First-principles data

Within r2SCAN with half a core hole, an O atom (neighbours In at 2.11 Å (which has 5 O), In at 2.14 Å (6 O), In at 2.17 Å (5 O), In at 2.23 Å (5 O)) in InGaZnO$_{4}$ (amorphous, low density, 4.75 g/cm³) (quenched structure 3 without defects, reorganized into a lower-energy form, spectrum broadened by 1 eV, energy scale aligned using the measured ZnO peak) (remark: such values missed their lab check; a learned potential made the glass) is found to have an O K-edge onset energy (σ = 0.25 Mb) of 531.39 eV, an O K-edge XAS centroid (528–548 eV) of 538.69 eV, an O K-edge XANES peak energy (peak 1 of 2) of 533.7 eV and an O K-edge absorption peak energy (2nd of 2 peaks) of 539.1 eV.